At the r²SCAN level, copper on the silicon sublattice at the Si-core Lomer dislocation in cubic silicon carbide [F-43m] (Burgers vector 1/2⟨110⟩, line along ⟨110⟩, glide plane (001), core structure: 5/7 ring, one defect per 12.3 Å of line) (remark: not checked against measurements; the crystal between the cell's cores is strongly sheared) shows a (+1/0) transition level above the bulk valence band maximum for the defect at the dislocation core of 0.51 eV, a (0/-1) transition level above the bulk valence band maximum for the defect at the dislocation core of 0.79 eV, a (+1/0) transition level above the bulk valence band maximum for the defect in bulk material of 0.08 eV, a (0/-1) transition level above the bulk valence band maximum for the defect in bulk material of 1.10 eV and a (-1/-2) transition level above the bulk valence band maximum for the defect in bulk material of 1.68 eV. According to r²SCAN, the In vacancy at the In-core 30° Shockley partial in cubic indium(III) phosphide [F-43m] (Burgers vector 1/6⟨112⟩, line along ⟨110⟩, glide plane (111), core structure: glide set, with its core atoms paired along the line, one defect per 16.7 Å of line) (remark: not checked against measurements; includes the potential of a charged line, which depends on the cell; a neighbour fills the vacancy at the core or in the bulk) has a (+1/-1) transition level above the bulk valence band maximum for the defect at the dislocation core of 0.80 eV. According to r²SCAN, sulfur replacing silicon at the Shockley partial of 90° character in cubic silicon [Fd-3m] (Burgers vector 1/6⟨112⟩, line along ⟨110⟩, glide plane (111), core structure: glide set, with the single-period reconstruction, one defect per 15.4 Å of line) (remark: not checked against measurements) has a (+1/0) transition level above the bulk valence band maximum for the defect at the dislocation core of 0.18 eV, a (+2/+1) transition level above the bulk valence band maximum for the defect in bulk material of 0.23 eV and a (+1/0) transition level above the bulk valence band maximum for the defect in bulk material of 0.58 eV.